First-principles data

[PBEsol ΔSCF on r2SCAN+rVV10 geometries] bare GaAs(110), Ti atom (in C6H18N3Ti; bonded to 3 N, and to As of the surface) of the adsorbed product of the step Ti(NMe2)4 → Ti(NMe2)3* + NMe2*, coverage 0.74 per nm² (remark: its lab check passed, but had no case like this; its calibration, in a metal, may not carry over; the product may have lower forms; less sure, as electrons probably drifted into a level that the hole pulls down; less sure for a transition metal in a compound): Ti 2p3/2 core ionization energy (relative to the vacuum level of the surface with no adsorbate, calibrated using one experimental peak) = 460.40 eV
[PBEsol ΔSCF on r2SCAN geometries] TiN(001)/a-Al2O3/TiN(001) stack with 5.2 extra O atoms per nm², Ti atom (bonded to 6 N at 1.77 to 2.41 Å; bonded to the added N; in the electrode's outer plane) at N on O's site (1.9 Å into the amorphous Al2O3 from the electrode's outer plane) in a stack (remark: atoms' shifts narrowly missed their lab check; one small model of the interface; the stack has a lower, rebuilt form): Ti 2p3/2 BE (vs. E_F, calibrated to one measured line) = 455.70 eV, shift in the titanium 2p binding energy from its average in the interior of the electrode in the structure without the defect = 0.21 eV, Ti 2p core-level shift in the initial-state approximation, relative to the average for atoms inside the electrode in the absence of the defect = -0.44 eV, Ti 2p final-state shift vs. the mean peak position in the electrode interior in the absence of the defect = 0.65 eV
[HSE06 ΔSCF on r2SCAN+rVV10 geometries] hydroxylated (001) surface of anatase TiO2 with 4.7 terminal OH groups per nm², surface Ti atom (bonded to 4 O, and to O of the adsorbate; 1.5 Å below the adsorbate-free surface's top heavy atom) beside reacted MeCHO (turned into C2H5O2 (with OH from the slab, on Ti)), adsorption density 0.78 nm⁻² (remark: the real surface's full reconstruction is left out; its calibration, in a metal, may not carry over; other products may be lower; less sure for a transition metal in a compound): Ti 2p3/2 core ionization energy (relative to the vacuum level of the surface with no adsorbate, calibrated using one experimental peak) = 463.34 eV
[PBEsol ΔSCF on r2SCAN+rVV10 geometries] hydroxylated m-ZrO2(-111) at a bridging OH coverage of 4.5 nm⁻², Ti atom (in Cl3Ti; bonded to 3 Cl, and to 2 O of the surface) of the adsorbed product of the step O-H* + TiCl4 → O-TiCl3* + HCl, adsorption density 0.75 nm⁻² (remark: its lab check passed, but had no case like this; its calibration, in a metal, may not carry over; the product may have lower forms; less sure, as electrons probably drifted into a level that the hole pulls down; less sure for a transition metal in a compound): Ti 2p3/2 core ionization energy (relative to the vacuum level of the surface with no adsorbate, calibrated using one experimental peak) = 461.74 eV